- monoclinic HfO2 [P21/c], Si on Hf's site next to interstitial O: hybrid DFT (HSE06) (remark: some electrons of Si_Hf–O_i(-4) may be the host's own; Si_Hf–O_i(-4) may not be converged; some electrons of Si_Hf(-2) may be the host's own) E_b (energy released on pairing) for Fermi energy at the conduction band edge -0.04 eV